solid Os(C18H30)(cod) (C18H30 has SMILES CCc1c(CC)c(CC)c(CC)c(CC)c1CC), molecular crystal, space group P-1, 2 formula units per primitive cell, hypothetical packing copied from the Ru analogue by rev-vdW-DF2 => ρ_calc 1.668 g/cc
solid Al(C13H25N2)(Me)2 (C13H25N2 has SMILES CC(=CC(C)=NC(C)(C)C)[N-]C(C)(C)C), molecular crystal, space group Fdd2, 2 formula units per primitive cell by rev-vdW-DF2 => ρ_calc 1.076 g/cc, shortest lattice parameter 8.050 Å, median of the three unit-cell edge lengths 17.591 Å, largest lattice constant 23.233 Å
ruthenium (P6_3/mmc), tantalum atoms randomly occupying ruthenium lattice sites, 3.1 per 100 lattice sites by DFT-PBEsol => crystal density 12.9 g/cc, volume change relative to the perfect crystal with the same number of lattice sites (uncertainty at least 0.5 percentage points) 0.9 %
rhodium (Fm-3m), germanium atoms randomly occupying rhodium lattice sites, 5.8 per 100 lattice sites by DFT-PBEsol => crystal density 12.4 g/cc, volume change relative to the perfect crystal with the same number of lattice sites (uncertainty at least 0.5 percentage points) 0.3 %
wurtzite-type GaN with calcium substituted on 4.17% and germanium on 4.17% of the cation sites, stress-free, one quasi-random Ga44Ca2Ge2N48 cell by r²SCAN+rVV10 => crystal density 5.960 g/cc, effective frequency of polar phonons polarized perpendicular to c 547 cm⁻¹, effective polar phonon frequency along c 524 cm⁻¹
nickel monosilicide (Pnma), aluminum atoms randomly occupying silicon lattice sites, 12.0 per 100 lattice sites, or 24% of the Si sites by DFT-PBEsol (remark: a cell changed shape, which a film might not allow) => crystal density 5.98 g/cc, volume change relative to the perfect crystal with the same number of lattice sites (uncertainty at least 0.5 percentage points) 1.6 %
solid Cr(C8H11)2 (C8H11 has SMILES CC1(C)C=C[CH-]C=C1), molecular crystal, space group P212121, 4 formula units per primitive cell by rev-vdW-DF2 => ρ_calc 1.296 g/cc, shortest lattice parameter 7.499 Å, median of the three unit-cell edge lengths 9.137 Å, largest lattice constant 19.928 Å
solid Zr(C15H28N3)2(NMe2)2 (C15H28N3 has SMILES CN(C)C(=NC1CCCCC1)[N-]C1CCCCC1), molecular crystal, space group P21/c, 4 formula units per primitive cell by rev-vdW-DF2 => ρ_calc 1.239 g/cc, lattice repeat distance along the unique axis 34.454 Å
monoclinic (P21/c) HfO2 with Y on 12.5% of the cation sites and compensating vacancies on 3.12% of the O sites, clamped to the polar phase's (001) plane at +2% biaxial strain, in its own lowest orientation, one quasi-random Hf28Y4O62 cell by r²SCAN+rVV10 => crystal density 9.390 g/cc, effective frequency of the polar lattice vibrations 335 cm⁻¹
cation-codoped polar orthorhombic ZrO2 containing Ge (3.12% of cation sites) and Ce (3.12% of cation sites), stress-free, one quasi-random Zr30GeCeO64 cell by r²SCAN+rVV10 => crystal density 6.051 g/cc, effective frequency of the polar lattice vibrations 299 cm⁻¹
vacancy-compensated Lu-doped Pca2₁ HfO2, Lu on 6.25% of cation sites and vacancies on 1.56% of O sites, (111) film at 0% biaxial strain, one quasi-random Hf30Lu2O63 cell by r²SCAN+rVV10 => crystal density 10.432 g/cc, effective frequency of the polar lattice vibrations 307 cm⁻¹
TiSi (Pnma), antisite disorder, long-range order parameter 0.50, where 1 is ordered and 0 random, begun with parallel moments by DFT-PBEsol (remark: the lattice partly rebuilt itself on relaxing; a cell changed shape, which a film might not allow; relaxed without spin) => crystal density 4.20 g/cc, volume change relative to the perfect crystal with the same number of lattice sites (uncertainty at least 0.5 percentage points) 3.5 %
cation-anion co-doped m-HfO2 (P21/c), Gd on 12.5% of cation sites, F on 6.25% of anion sites, stress-free, one quasi-random Hf28Gd4O60F4 cell by r²SCAN+rVV10 => crystal density 9.776 g/cc, effective frequency of the polar lattice vibrations 334 cm⁻¹